Computed values

HSE06 defect energies in mass action predicts that WSe2 grown at 1100 °C (anion share 0.6) with Ta at a doping level of 10^19.4 cm⁻³ (remark: an upper limit) has a log₁₀ of the charge carried by compensating defects in e per cm³ of 12. VASP (PBEsol with hybrid band edges) predicts that WS2 grown at 1100 °C (anion share 0.7) with Nb at a doping level of 10^20.64 cm⁻³ (remark: an upper limit) has a log₁₀ of the charge carried by compensating defects in e per cm³ of 12.